DFT results

At the PBE0 level, InGa2P3 (Imm2) (using the InGa2As3 cell parameters) shows a computed min. direct gap of 2.252 eV.
At the r2SCAN level, ordered In0.4Ga0.6P (C2) shows a computed band gap of 1.8 eV. Measurements on In0.4Ga0.6P (alloy, F-43m) find a band gap of 1.85 eV (approximate; 30-35 nm film made by In ion implantation of GaP(111) and annealing).
According to PBE, LaFe3Sn2 (P6/mmm) (+1.6% biaxial strain in the (0001) plane) has a N(E) within ~0.2 eV of EF of 0.997 states/eV per atom, a spin polarisation of the electronic states near the Fermi level of -19.13 %, a largest on-site spin moment of 2.383 μB, an E_strained − E_unstrained of 5.180 meV atom⁻¹ and a mean in-plane stress σ∥ (positive = tensile) of 2.675 GPa.
According to r2SCAN, Si5C3 (Pm) (+2% [100] uniaxial strain, lateral dimensions fixed) has a ⟨dNN⟩ of 1.852 Å, a min. Si–1NN distance of 1.852 Å and a distance from silicon to the furthest atom in its first coordination sphere of 2.094 Å.